formula & system & method & remark & A_iso(⁶⁹Ga) [MHz] & axial hyperfine coupling constant b of ⁶⁹Ga (with A∥ = a + 2b) [MHz] \\
\hline
gallium mononitride (GaN) & sulfur–manganese defect pair (S(N)–Mn(Ga)), charge +1, spin 2, about Cs symmetry, nucleus: Ga with 4 N at 1.92 to 1.97 Å, 2.87 Å from the atom with the most spin, mean of 2 alike & DD-PBE0 on HSE06 geometries & the isotropic part lacks core polarization & 12.8 & 1.07 \\
monoclinic gallium sesquioxide & sulfur–carbon defect pair (S(O)–C(O)), charge +1, spin 1/2, on the O site with 3 Ga at a mean 1.91 Å and the O site with 3 Ga at a mean 1.91 Å, about C1 symmetry, nucleus: Ga with 5 O at 1.92 to 2.02 Å, 2.64 Å from the atom with the most spin & PBEsol on HSE06 geometries & this charge is never the stable one; the isotropic part lacks core polarization & 73.9 & 7.77 \\